Computed values

Calculations on Pb2MgSnTe4 (R3m) with HSE06 (remark: doubtful: it includes the strain energy of another functional's geometry) yield a ΔEf of -0.52 eV atom⁻¹.